[r2SCAN] FH3K4 (I4/mmm), at 1.5 GPa: softest optical mode frequency at q = 0 (negative if unstable) = 85.02 cm^-1, direction-averaged optical dielectric constant = 2.448, directionally averaged long-wavelength refractive index = 1.565, ne − no = -0.002